First-principles data

Mn4Al3 (space group C2/m); r2SCAN; atomic volume 14.4 Å³ per atom
IrNiBiO6 (space group P4_2nm, no. 102); r2SCAN+U; atomic volume 11.7 Å³ per atom
Ga2Rh4CrMg (space group P4/mmm, no. 123); r2SCAN; atomic volume 13.7 Å³ per atom
AgSr3 (space group Cmcm, no. 63); r2SCAN; atomic volume 43.2 Å³ per atom
NiV2O6·4H2O (space group C2/c); r2SCAN+U; atomic volume 9.7 Å³ per atom
PdO2Cl2 (space group P-1, no. 2); r2SCAN+rVV10; atomic volume 20.4 Å³ per atom
AgRbCs2Br5 (space group Cmc2_1, no. 36); r2SCAN+rVV10; atomic volume 36.5 Å³ per atom
K2PrBiS4 (space group P2/m); r2SCAN+rVV10; atomic volume 27.4 Å³ per atom
HgLi2S2 (space group C2/m, no. 12); r2SCAN; atomic volume 22.7 Å³ per atom
YFe2Co2B (space group Cmm2); r2SCAN; atomic volume 12.8 Å³ per atom
Al5IrSr (space group P4/mmm, no. 123); r2SCAN; atomic volume 19.3 Å³ per atom
BeBaAsH (space group P4/nmm, no. 129); r2SCAN; atomic volume 19.3 Å³ per atom
In4RhBa (space group Pmma, no. 51); r2SCAN; atomic volume 25.6 Å³ per atom
Ga4Zn5Ag2 (space group C2/m, no. 12); r2SCAN; atomic volume 16.9 Å³ per atom
C28H20Cl2F10P2Pt (space group P-1); r2SCAN+rVV10; atomic volume 10.8 Å³ per atom
ScPSe2S2 (space group P-1, no. 2); r2SCAN+rVV10; atomic volume 23.2 Å³ per atom